Simulation summary

transition-state theory on RPBE//r2SCAN+rVV10 predicts that the etch step (*N)Si(OH)3 + H2O(g) → *NH + Si(OH)4(g) (H2O breaking the last Si-N back bond; once the site has reacted with 2 H2O; the site also has a dative bond to *NH2) on β-phase Si3N4 (10-10) surface functionalized with NH2 at 4.5 groups/nm² and NH at 4.5 groups/nm² (1.32 nm² cell) (remark: r2SCAN+rVV10 missed its lab check on barriers; a barrierless path may exist; a higher saddle may lie on the way; a lower path may exist) has a log10 of the rate of crossing the barrier in s⁻¹ (from the gas at 1 Torr, per free site, 25 °C) of -13.0, a log10 of the rate of crossing the barrier in s⁻¹ (from the gas at 1 Torr, per free site, 250 °C) of -6.5, a log10 of the rate of crossing the barrier in s⁻¹ (from the gas at 1 Torr, per free site, 600 °C) of -3.0, a log10 of the rate constant of crossing the barrier in s⁻¹ (from the adsorbed state, 25 °C) of -6.8 and a log10 of the rate constant of crossing the barrier in s⁻¹ (from the adsorbed state, 250 °C) of 1.3.